## Pt in Fm$\bar{3}$m, #225
DFT-PBE results
C$_{44}$: 63.34 GPa
Poisson's ratio (Voigt–Reuss–Hill average): 0.398
speed of sound (longitudinal, polycrystalline): 3.940 km/s
transverse acoustic velocity v$_T$ in polycrystalline form: 1.620 km/s
θ$_D$ from the mean sound velocity: 218.4 K
expt.: C44 76.5 GPa (single crystal, 300 K), Poisson's ratio 0.377 (293 K), longitudinal speed of sound 4080 m/s, or 4.08 km/s (fcc, 293 K), transverse speed of sound 1730 m/s (293 K), Debye temperature 234 K (bulk value, not surface)

## Pt$_3$Cd$_3$Zn$_2$ in Pmm2, #25
DFT-PBE results
density of electronic states g(E) within roughly 0.2 eV on either side of the Fermi level: 0.396 states/eV per atom

## InTaO$_4$ in Cmc2$_1$, #36
DFT-PBE results
remark: doubtful
directionally averaged hole effective mass (harmonic mean): 1.676 m0

## Sn2CdO3 in P4/nmm
DFT (LDA) results
density of electronic states g(E) within roughly 0.4 eV on either side of the Fermi level: 0.208 states/eV per atom

## TiCoGa$_5$ in P4/mmm, #123, +2% uniaxial strain along [001]
DFT-r2SCAN results
density of electronic states g(E) within roughly 0.2 eV on either side of the Fermi level: 0.361 states/eV per atom

## Ag6InSi in P4/mmm
PET-OMat-S (machine-learned potential) results
volume per atom: 18 A^3/atom

## Li$_2$RhAl in F$\bar{4}$3m, #216, on the lattice of Li2RhGa
DFT-r2SCAN results
density of electronic states g(E) within roughly 0.2 eV on either side of the Fermi level: 0.311 states/eV per atom
average electron speed at the Fermi level: 8.321 10⁵ m/s

## pyrite-type RuO$_2$
MACE-MPA-0 (machine-learned potential) results
arithmetic mean of the Voigt and Reuss shear moduli: 115.3 GPa
E$_{VRH}$: 304.7 GPa
C$_{11}$: 448.6 GPa
C$_{12}$: 202.8 GPa
C$_{44}$: 110.5 GPa
Poisson's ratio (Voigt–Reuss–Hill average): 0.322
expt.: C44 144 GPa (cubic Pa-3, Brillouin scattering)

## MnFe2Si in Fm-3m, -1% uniaxial strain along [111]
PET-OMat-S (machine-learned potential) results
strain energy per atom: 1.549 meV atom⁻¹
axial stress under uniaxial loading (tensile positive): -4.490 GPa

## MgZnO$_2$ in P3m1, #156
PET-MAD-S 1.6 (machine-learned potential) results
bulk modulus: 132 GPa

## Tb$_3$Ni$_7$B$_2$ in P6$_3$/mmc, #194
DFT-PBE results
enthalpy of formation: -0.5 eV/atom

## NbSeTe, sheet
DFT-r2SCAN results
WF: 4.8 eV